BaNb2O12Sc2Sr3 (space group P4mm, #99) by revPBE (remark: doubtful: it includes the strain energy of another functional's geometry) -> energy of mixing from Ba2ScNbO6 and Sr2ScNbO6 in the P4/mmm structure 1.156 meV/atom
BaNbO6ScSr (space group P4/nmm, #129) by MACE-MPA-0 (machine-learned potential) (remark: doubtful: the cell and its end members may not have kept one structure) -> energy of mixing from Ba2ScNbO6 and Sr2ScNbO6 in the P4/mmm structure 0.953 meV/atom